W$_{2}$Cr$_{3}$Mn$_{3}$O$_{16}$ in #1
functional: r2SCAN+U
effective density of valence states at 300 K: 8e+19 per cm³
distance to the next valence band of its spin: 0.36 eV
distance to the valence top of the other spin: 1.64 eV

GaIrNiCo in #216
functional: r2SCAN
absorption of a small sphere in water (400 to 700 nm): 17 μm²/μm³
absorption of a small sphere in water (700 to 1350 nm): 4.2 μm²/μm³

In$_{2}$Zr$_{4}$CP in #164
functional: r2SCAN
mean Bader charge (Zr): 1.51 e
mean Bader charge (In): -0.95 e
mean Bader charge (C): -2.26 e
mean Bader charge (P): -1.87 e

Ti$_{2}$CuTe$_{4}$ in #227
functional: r2SCAN+rVV10
mean Bader charge (Cu): 0.22 e
mean Bader charge (Ti): 1.47 e
mean Bader charge (Te): -0.79 e

PuLi$_{2}$NaCl$_{6}$ in #146
functional: r2SCAN+U
field gradient Vzz (Na): 0.193 ×10²¹ V/m²
field gradient's asymmetry (Na): 0.03
quadrupole coupling size (Na): 0.485 MHz
highest NQR line (Na): 0.243 MHz

RuAgO$_{3}$ in #47
functional: r2SCAN
largest spin moment within a sphere: 0.76 μB

Ga$_{2}$Ta$_{3}$TiC$_{2}$ in #156
functional: r2SCAN
mean Bader charge (Ti): 1.51 e
mean Bader charge (Ta): 1.33 e
mean Bader charge (Ga): -0.73 e
mean Bader charge (C): -2.01 e

Sn$_{2}$AgMgBa in #119, 119Sn Mössbauer spectroscopy
functional: r2SCAN
isomer shift against CaSnO3 or SnO2 (Sn): 1.94 mm/s
quadrupole splitting (Sn): 1.05 mm/s
field gradient Vzz (Sn): -11.2 ×10²¹ V/m²
field gradient's asymmetry (Sn): 0.90

ZnPd$_{6}$Sc$_{5}$ in #71
functional: r2SCAN
states at the Fermi level: 0.52 per eV per atom

BaPo in #225
functional: r2SCAN+rVV10
mean Bader charge (Ba): 1.38 e
mean Bader charge (Po): -1.38 e

MnScO3 in P63cm
functional: HSE06
sizes of the largest moments within atomic spheres (Mn): 3.24 μB
experiment: ordered moment 4 μB (hexagonal, for Mn, 4.2 K, approximate)

AlFeCrB$_{2}$ in #38
functional: r2SCAN
volume: 9.2 Å³ per atom

Sc$_{4}$AuC$_{2}$Bi in #187
functional: r2SCAN
permittivity at 633 nm (ε1): 10
permittivity at 633 nm (ε2): 14

HfAgCsSe$_{3}$ in #11
functional: r2SCAN+rVV10
electrons per atom (filled shells, Cs 5p): 6.0
band centre from the valence band top (filled shells, Cs 5p): -8.78 eV
electrons per atom (filled shells, Ag 4d): 9.8
band centre from the valence band top (filled shells, Ag 4d): -4.23 eV
electrons per atom (filled shells, Hf 5d): 2.6
electrons per atom (filled shells, Se 4p): 4.8

ZnMgSe$_{2}$ in #156
functional: r2SCAN
mean electron mass: 0.15 electron masses

AgCaF$_{4}$ in #88
functional: r2SCAN
electron mass (in the ab plane): 20 m_e

PdMg$_{11}$Ba in #12
functional: r2SCAN
resistivity times mean free path along worst axis: 18.7 ×10⁻¹⁶ Ω m²

MgNiPdGa in F-43m
functional: r2SCAN
energy of formation: -0.47 eV per atom

SrRbPS$_{4}$ in #11
functional: HSE06
theoretical band gap: 3.68 eV

Os$_{2}$Pr$_{3}$O$_{10}$ in #12
functional: HSE06
remark: 4f moments left out
sizes of the largest moments within atomic spheres (Os): 0.69 μB

Zn$_{2}$Co$_{4}$Mn in #65
functional: r2SCAN
plasma frequency: 5.62 eV
rms Fermi velocity: 4.65 ×10⁵ m/s
resistivity times mean free path: 10.4 ×10⁻¹⁶ Ω m²
lowest plasma frequency: 5.59 eV
highest plasma frequency: 5.66 eV
resistivity times mean free path along best axis: 9.20 ×10⁻¹⁶ Ω m²

ZnMgCuF$_{6}$ in #102
functional: r2SCAN+U
energy of formation: -2.76 eV per atom

Mn$_{6}$NbZr$_{5}$ in #71
functional: r2SCAN
net moment: 1.29 μB per atom

ErHg3 in P63/mmc
functional: r2SCAN
shear modulus: 17.7 GPa
Young's modulus: 49.1 GPa
Poisson ratio: 0.39
density: 14 g/cm³
hydrostatic bulk modulus: 72.1 GPa
universal anisotropy index: 0.73